Simulation summary

| formula | space group | case | theory | remark | result |
|---|---|---|---|---|---|
| hexagonal FeTiP(10-10) surface | P-62m | 10.2 Å thick layer | PBEsol | - | DOS within ~0.2 eV of EF 0.828 states/eV per atom; spin polarisation in the vicinity of the Fermi level -7.08 %; highest spin moment of any atom 2.004 μ_B |
| alpha-MoB2 | - | B-site N, 2.78% N-doped | LDA | - | DOS within ~0.4 eV of EF 0.417 states/eV per atom |
| rhombohedral BiSrO3(11-20) surface | R-3 | 6.1 Å thick layer | r2SCAN+D3(BJ)-ATM | - | ionization energy 5.5 eV |
| monoclinic IrMgLi2O4 | P2/m | neutral Li vacancy defect (site 2 of 2), 32 atoms per supercell | PBEsol | doubtful: two programs disagree under PBEsol | M_tot per cell 3.376 μ_B |